Simulation summary

UPdSn (P63/mmc) / DFT-r2SCAN / absolute local spin moment on U including SOC 2.34 μB